Simulation summary

## Hf3Si (Cmcm)
HSE06 hybrid DFT results
density of states within about 0.2 eV of the Fermi level: 0.338 states/eV per atom

## Nb2CrMn (Fm-3m)
WC results
density of states within about 0.2 eV of the Fermi level: 0.812 states/eV per atom
mean Fermi velocity: 3.928 10⁵ m/s

## AlSc5 (P-62m)
OFR2 results
density of states within about 0.2 eV of the Fermi level: 1.660 states/eV per atom

## GaB4P4Sb (Imm2)
DFT (PBEsol) results
density of states within about 0.2 eV of the Fermi level: 0.050 states/eV per atom